Calculated properties

Task: estimate the r²SCAN result for IrCo4Ni2 in R3m (-2% biaxial strain in the (0001) plane).
Answer: out-of-plane strain normal to (0001) 1.210 %

Q: What does PBEsol+DMFT give for C10H22MnN4O16P4 in P-1, #2 (at 5 GPa)?
A: The highest long-lived on-site d-electron moment in the paramagnetic (PM) phase is 4.844 μB and the largest equal-time local magnetic moment of any d shell is 4.860 μB.

Q: What does r²SCAN give for CdHg3Zn3S7 in R3m, #160?
A: The median energy of optical transitions is 5.525 eV.

Q: What does PBEsol give for ScWMo4 in C2/m, #12?
A: The volume per atom is 16 Å3/atom.